Computed values

crystal	space group	case	theory	remark	defect formation energy [eV]
LiAlSe2	I-42d	neutral Al vacancy, 32-atom cell, from the pure elements	PBEsol+D3(BJ)	doubtful: it includes the strain energy of another functional's geometry	5.25
SrIrZnO5	No. 15	neutral vacant oxygen site (VO) (site 1 of 3), 32-atom supercell, elemental reference states	DFT-LDA	doubtful: it includes the strain energy of another functional's geometry	3.05
Y3O	P6322	neutral N interstitial, 24-atom cell, Y-rich	MS-B86bl	doubtful: it includes the strain energy of another functional's geometry	-2.93
YNiSi	I41md	neutral Ni vacancy, 30-atom cell, from the pure elements	MACE-MPA-0 (machine-learned potential)	-	1.64
TiCoAl2	P4/mmm	neutral Co vacancy, 32-atom cell, from the pure elements	r2SCAN meta-GGA	-	0.92
Zr6CO	R32	neutral C interstitial, 32-atom cell, from the pure elements	DFT (PBEsol)	-	-1.61
La2PbI2	No. 164	neutral vacant iodine site (VI), 35-atom supercell, elemental reference states	PBEsol+D3(BJ)	doubtful: it includes the strain energy of another functional's geometry	3.72
Si7GeSn6	Imm2	neutral Sn-on-Si antisite (site 5 of 7), 28-atom cell, from the pure elements	DFT (PBEsol)	-	0.06